Crystal	Space group	Case	Method	Magnetic moment per atom [μB per atom]
MgMn₂Hg₂Te₅	Cm	spins ferromagnetic	DFT-PBEsol	1.00